At the r²SCAN level, orthorhombic NbPS [Immm, orthorhombic] shows an electric field gradient V_zz at Nb of -6.45 ×10²¹ V/m², a η_Q(Nb) of 0.63, an abs(C_Q) for Nb of 49.9 MHz, a highest nuclear quadrupole resonance frequency of niobium of 8.04 MHz, an electric field gradient V_zz at P of 7.71 ×10²¹ V/m² and a η_Q(P) of 0.07. According to r²SCAN, RbNb3O6(TeO3)2 [Pbcm] has an electric field gradient V_zz at Rb of 2.70 ×10²¹ V/m², a η_Q(Rb) of 0.67, an abs(C_Q) for Rb of 8.71 MHz, a highest nuclear quadrupole resonance frequency of rubidium of 4.68 MHz, an electric field gradient V_zz at Te of -45.4 ×10²¹ V/m² and a η_Q(Te) of 0.10. At the r²SCAN level, Pb2EuAtF5 [P4/nmm] shows an electric field gradient V_zz at Eu of 4.60 ×10²¹ V/m², a η_Q(Eu) of 0.00, an abs(C_Q) for Eu of 101 MHz, a highest nuclear quadrupole resonance frequency of europium of 30.2 MHz, an electric field gradient V_zz at At of 11.0 ×10²¹ V/m² and a η_Q(At) of 0.00. At the r2SCAN+rVV10 level, Ba3PbBr8 [I4/mmm] shows an electric field gradient V_zz at Pb of 0.05 ×10²¹ V/m², a η_Q(Pb) of 0.00, an electric field gradient V_zz at Br of 6.26 ×10²¹ V/m², a η_Q(Br) of 0.06, an abs(C_Q) for Br of 46.8 MHz and a highest nuclear quadrupole resonance frequency of bromine of 23.4 MHz.